At the r2SCAN on HSE06 geometries level, C_Ge-N_Ge in diamond-cubic Ge (at the measured lattice, charge 0, spin 1/2, about C3v symmetry, nucleus: C with 3 Ge at 1.99 Å, part of the defect and with the most spin) (remark: in a test radical the isotropic part was over 25% off the all-electron value) shows an isotropic HFCC for ¹³C of 152 MHz and a dipolar part of the ¹³C hyperfine interaction, (A∥ − A_iso)/2 of 55.5 MHz.